Compound  Symmetry  System  Theory  Formation enthalpy [eV]
Ba2Pt3CuGe4  P-4m2, #115  neutral antisite platinum on the germanium sublattice (site 2 of 3), 30-site supercell, all Δμ = 0 relative to the elemental phases  PET-OMat-S (machine-learned potential)  0.71